{"formula": "ZrCo5", "sg": "P6/mmm", "xc": "HSEsol", "remark": "doubtful: the run may have ended in a false, metastable or unconverged electronic or spin state", "energy relative to the F-43m phase [meV atom⁻¹]": 39.89}